GGA-PBEsol gives a (001) slab of B20 AlPt (12.2 Å film) a surface energy of 1.7 J/m2.